First-principles data

WC gives Ni₆CuCo in No. 123 (remark: doubtful: it includes the strain energy of another functional's geometry) a formation energy per atom of 0.01 eV/atom.
DFT (r2SCAN) gives Ca₂NbN₃ in No. 15 an average volume per atom of 15.7 Å³/atom.